| Compound | Symmetry | Theory | p-type pinning level E_pin − E_VBM [eV] | n-type doping limit (E_CBM − E_F) [eV] | Lower of the n-type and p-type doping limits [eV] |
|---|---|---|---|---|---|
| Hg36O35(O3) | C2 | the study of doping limits (r2SCAN+rVV10, against HSE06's band edges) | 1.43 | 0.91 | 0.91 |